Simulation summary

Q: What does DFT (PBEsol) give for V_Zn^× in hexagonal BaZnGa (space group P63/mmc, no. 194) (24-atom cell)?
A: The average DOS within approximately ±0.4 eV of the Fermi level is 0.850 states/eV per atom.

Q: What does N12 give for the (110) surface of Zr5VRu4 (space group P4/mmm) (9.1 Å film) (remark: doubtful)?
A: The net magnetic moment μ is 0.02 μB/atom.

Q: What does DFT (PBEsol) give for V_Ti^× in monoclinic LaTi2Zn9 (space group C2/m, no. 12) (36-atom cell)?
A: The average DOS within approximately ±0.4 eV of the Fermi level is 0.580 states/eV per atom, the spin polarisation in the vicinity of the Fermi level is -5.40 %, the total magnetization of the cell is 4.749 μB and the largest single-site spin moment (m_max) is 0.778 μB.

Task: estimate the PBEsol+SOC result for V_B^× in tetragonal AlBN2 (space group P-4m2, no. 115) (32-atom cell) (remark: doubtful).
Answer: maximum absolute site-resolved orbital moment m_orb 0.000 μB

Task: estimate the SCAN+rVV10 result for the tetragonal Ti2Ge(101) surface (space group I4/mcm, no. 140) (3.9 Å film).
Answer: workfunction 3.95 eV

Q: What does r2SCAN+rVV10+SOC give for a two-dimensional (2D) nanosheet of monoclinic HfSeTe (space group Pm, no. 6) (2 layers)?
A: The workfunction is 4.92 eV.

Q: What does DFT (PBEsol) give for the orthorhombic LaYIrGa(010) surface (space group Amm2, no. 38) (6.2 Å film)?
A: The workfunction is 3.16 eV.

Task: estimate the r2SCAN meta-GGA result for Ni substituting for Pt (4-fold site) in Sr2RuPt3Ge4 (space group P-4m2) (1 in 9).
Answer: a-axis length 4.288 Å, cell parameter along the c axis 10.42 Å, mean distance between the dopant and its 4 nearest neighbours 2.424 Å and change in average atomic volume -0.724 %

Task: estimate the optB86b-vdW result for the (11-20) surface of Co2AgAl4 (space group R-3m) (7.0 Å film).
Answer: average DOS within approximately ±0.2 eV of the Fermi level 0.747 states/eV per atom, spin polarisation in the vicinity of the Fermi level -37.94 % and largest single-site spin moment (m_max) 1.064 μB

Q: What does r2SCAN meta-GGA give for the tetragonal Zr2PdH2(100) surface (space group I4/mmm, no. 139) (6.3 Å film)?
A: The average DOS within approximately ±0.2 eV of the Fermi level is 0.654 states/eV per atom.

Q: What does DFT (PBEsol) give for tetragonal ordered Rb0.8K0.2F (space group I4/mmm, no. 139)?
A: The formation enthalpy is -2.67 eV per atom.

Q: What does evGW@r2SCAN give for monoclinic Li5AgO4 (space group C2/m, no. 12)?
A: The lowest photon energy hν with α ≥ 10 μm⁻¹ is 5.181 eV, the 589 nm reflectivity is 9.226 %, the refractive index at 589 nm is 1.873, the imaginary part of the refractive index at 589 nm is 0.000, the refractive index at 193 nm is 1.785 and the imaginary part of the refractive index at 193 nm is 0.979.